α-cristobalite SiO2(101) with 4.9 single silanols per nm², band of the O-H stretch of weakly hydrogen-bonded OH bonded to Si (2 modes per cell) at the reacting site before the step O-H* + HfBr4 → O-HfBr3* + HBr, 1.6 nm² cell by PBEsol (remark: not checked against measurements; rough, from few k-points) -> infrared intensity (per cell, summed over both in-plane directions) 1100 km/mol
H/Si0.5Ge0.5(100)-(2×1) with two H per dimer (one on each atom), band of the bend of SiH bonded to three Ge (2 modes per cell) at the reacting site before the step Si-H* + SiMe3(NMe2) → Si-SiMe3* + HNMe2, 1.2 nm² cell by r2SCAN+rVV10 (remark: not checked against measurements; this method's intensities are noisy on Si and Ge, and weak ones by twofold or more; one random arrangement of the alloy) -> infrared intensity (per cell, field normal to the surface) 0.1 km/mol
silicon (100)-(2×1) surface with one NH2 group and one hydrogen atom per dimer and the groups lined up on one side of the row, band of the wag of NH2 bonded to Hf and Si (one mode per cell) at the reacting site after the step N-H* + HfCl4 → N-HfCl3* + HCl, 1.2 nm² cell by r2SCAN+rVV10 (remark: not checked against measurements; this method's intensities are noisy on Si and Ge, and weak ones by twofold or more; the product may have lower forms) -> infrared intensity (per cell, field normal to the surface) 22 km/mol
β-Si3N4(0001) with 6.0 NH2/nm² and 6.0 NH/nm², band of the antisymmetric deformation of CH3 bonded to N (mixed with the antisymmetric deformation of CH3 bonded to C; scissor of CH2 bonded to C and N; 6 modes per cell) at the reacting site after the step N-H* + Hf(NEtMe)4 → N-Hf(NEtMe)3* + HNEtMe, 1.5 nm² cell by PBEsol (remark: not checked against measurements; the product may have lower forms) -> infrared intensity (per cell, field normal to the surface) 20 km/mol